First-principles data

| crystal | space group | system | measured | theory | result |
|---|---|---|---|---|---|
| rhombohedral AsCoKO4 | R-3 | - | - | r²SCAN+U+rVV10 | crystallographic density Dx 3.78 g cm⁻³ |
| monoclinic beryllium niobium nitride Be2NbN3 | C2/c | compare: mixture | - | BEEF-vdW | DFT formation energy E_form (BEEF-vdW) -0.900 eV per atom; BEEF-vdW ensemble spread in E_form 0.249 eV per atom; spread in the energy relative to the mixture of competing phases 41 meV/atom; share of ensemble functionals that energetically favor it over the mixture of competing phases 42 % |
| orthorhombic manganese cobalt boride MnCo2B3 | Cmcm | - | - | r2SCAN meta-GGA | net spin moment 0.4 μB per atom |
| tetragonal europium iridium phosphide EuIr3P | I4/mmm | - | - | r2SCAN meta-GGA | crystallographic density Dx 14.84 g cm⁻³; E_compound − E_competing phases 30 meV/atom; cohesive energy 6.09 eV per atom; DOS at EF 0.67 per eV per atom |
| tetragonal barium silver oxide BaAg2O2 | I41/amd | - | - | r²SCANh | mean atomic volume 18 A^3/atom |
| tetragonal calcium bromide | I41/amd | - | CaBr2 (Pnnm): cohesive energy = 257.3 kcal/mol, or 3.719 eV per atom (experimental atomization energy per formula unit); CaBr2 (rhombic, Pnnm): density = 3.38 g/cm³ | r²SCAN+rVV10 | crystallographic density Dx 3.26 g cm⁻³; E_compound − E_competing phases 35 meV/atom; cohesive energy 3.99 eV per atom |
| monoclinic bismuth trioxide | C2 | - | Bi2O3 (phase not stated): band gap = 2.8 eV (n-type electrode) | DFT (PBE) | calculated bandgap 1.2 eV |
| orthorhombic cesium gold oxide CsAuO2 | Cmcm | - | - | an optimally tuned hybrid (PBE-based) | tuned amount of Fock exchange in the short range 20.5 %; second central moment of the Wannier function used in the tuning procedure 0.91 Å² |
| rhombohedral CCl2La2 | R-3m | - | - | HSE06 hybrid DFT | calculated bandgap 1.2 eV |
| tetragonal iridium manganese antimonide Ir2MnSb | I4/mmm | - | - | r²SCAN with spin-orbit coupling in second variation | magnetocrystalline anisotropy constant K (r2SCAN) -1.62 MJ/m³; E_MAE/magnetic atom (r2SCAN) -0.628 meV; orbital magnetic moment of the most magnetic atom (r2SCAN) 0.033 Bohr magnetons |
| La2O2(CO3) | Cmcm | - | - | DFT (PBE) | ΔHf -2.8 eV per atom |
| Cs2CuInCl6 | P-3m1 | - | - | r²SCAN+rVV10 | ΔHf -1.7 eV per atom |
| monoclinic lithium chromium fluoride LiCrF3 | Cc | - | - | r²SCAN+U | mean atomic volume 11 A^3/atom |
| rhombohedral lead cadmium chloride Pb3CdCl8 | R-3m | - | - | vdW-DF3-opt2 | mean atomic volume 29 A^3/atom |
| trigonal FeH4MgO4 | P-3m1 | - | - | r²SCAN+rVV10 | mean atomic volume 8 A^3/atom |
| hexagonal HfO4SSc2 | P63/mmc | - | - | DFT (PBE) | crystallographic density Dx 5.93 g cm⁻³; E_compound − E_competing phases 43 meV/atom; cohesive energy 6.93 eV per atom |